With r²SCAN, we obtain for Li2B24C (space group P-4n2) an electrons per atom (filled shells, B 2p) of 2.4, a band centre from the Fermi level (filled shells, B 2p) of -4.42 eV, an electrons per atom (filled shells, C 2p) of 3.3 and a band centre from the Fermi level (filled shells, C 2p) of -3.89 eV.
Calculations on Ti$_{4}$Cr$_{2}$In$_{5}$ (space group No. 10) with r²SCAN yield an electrons per atom (filled shells, In 5p) of 2.3 and a band centre from the Fermi level (filled shells, In 5p) of -3.06 eV.
With r²SCAN, we obtain for MnNi12Sn3 (space group P4/mmm) an electrons per atom (filled shells, Sn 5p) of 3.0 and a band centre from the Fermi level (filled shells, Sn 5p) of -4.58 eV.
With r²SCAN, we obtain for La2Sc3Rh2 (space group C2/m) an electrons per atom (filled shells, Rh 4d) of 8.4 and a band centre from the Fermi level (filled shells, Rh 4d) of -2.82 eV.
With r²SCAN, we obtain for Ag$_{5}$Sn$_{2}$ (space group No. 15) an electrons per atom (filled shells, Ag 4d) of 9.8, a band centre from the Fermi level (filled shells, Ag 4d) of -5.10 eV, an electrons per atom (filled shells, Sn 5s) of 1.7, a band centre from the Fermi level (filled shells, Sn 5s) of -7.31 eV, an electrons per atom (filled shells, Sn 5p) of 3.0 and a band centre from the Fermi level (filled shells, Sn 5p) of -3.46 eV.
Calculations on C15H10ClFO2S (space group P-1) with r2SCAN+rVV10 yield an electrons per atom (filled shells, C 2p) of 2.8, a band centre from the valence band top (filled shells, C 2p) of -5.27 eV, an electrons per atom (filled shells, H 1s) of 0.7, a band centre from the valence band top (filled shells, H 1s) of -6.22 eV, an electrons per atom (filled shells, O 2p) of 4.5 and a band centre from the valence band top (filled shells, O 2p) of -4.32 eV.
With r²SCAN, we obtain for Ta$_{2}$CuZn$_{3}$ (space group No. 194) an electrons per atom (filled shells, Ta 5d) of 4.5, a band centre from the Fermi level (filled shells, Ta 5d) of -1.58 eV, an electrons per atom (filled shells, Cu 3d) of 9.7, a band centre from the Fermi level (filled shells, Cu 3d) of -3.30 eV, an electrons per atom (filled shells, Zn 3d) of 9.9 and a band centre from the Fermi level (filled shells, Zn 3d) of -7.37 eV.
With r²SCAN, we obtain for MnCo$_{3}$Zn$_{2}$ (space group No. 65) an electrons per atom (filled shells, Mn 3d) of 5.8, a band centre from the Fermi level (filled shells, Mn 3d) of -2.09 eV, an electrons per atom (filled shells, Co 3d) of 8.0, a band centre from the Fermi level (filled shells, Co 3d) of -2.04 eV, an electrons per atom (filled shells, Zn 3d) of 9.9 and a band centre from the Fermi level (filled shells, Zn 3d) of -7.36 eV.
With r2SCAN+U, we obtain for MgV2O4 (space group I41/a) an electrons per atom (filled shells, V 3d) of 3.1, a band centre from the valence band top (filled shells, V 3d) of -2.37 eV, an electrons per atom (filled shells, O 2p) of 5.2 and a band centre from the valence band top (filled shells, O 2p) of -4.39 eV.
Calculations on Sr$_{2}$Pd$_{9}$Sn$_{4}$ (space group No. 164) with r²SCAN yield an electrons per atom (filled shells, Pd 4d) of 9.4, a band centre from the Fermi level (filled shells, Pd 4d) of -3.01 eV, an electrons per atom (filled shells, Sn 5s) of 1.4, a band centre from the Fermi level (filled shells, Sn 5s) of -7.92 eV, an electrons per atom (filled shells, Sn 5p) of 2.8 and a band centre from the Fermi level (filled shells, Sn 5p) of -3.35 eV.
With r2SCAN+U, we obtain for Ca2LaMn4AmO12 (space group Pm) an electrons per atom (filled shells, La 5d) of 1.2, a band centre from the Fermi level (filled shells, La 5d) of -4.20 eV, an electrons per atom (filled shells, La 4f) of 0.2, a band centre from the Fermi level (filled shells, La 4f) of -3.15 eV, an electrons per atom (filled shells, Mn 3d) of 4.9 and a band centre from the Fermi level (filled shells, Mn 3d) of -4.60 eV.
Calculations on ordered Ba$_{0.5}$Ca$_{0.5}$Mg$_{5}$ (space group No. 47) with r²SCAN yield an electrons per atom (filled shells, Ba 5p) of 6.0 and a band centre from the Fermi level (filled shells, Ba 5p) of -13.93 eV.